DFT results

Co2ScO2(BO3) (Pbam), (101) surface / DFT-r2SCAN / surface energy 1.12 J/m²
Mo₅TaHTe₈(010) slab (No. 2) / DFT-r2SCAN / work function 5.02 eV
VTi₃O₆(0001) slab (No. 146) / DFT-r2SCAN / surface energy 1.42 J/m²
Ca₅Sb₃ (No. 193) / DFT-r2SCAN / magnetic moment 0.12 μB per atom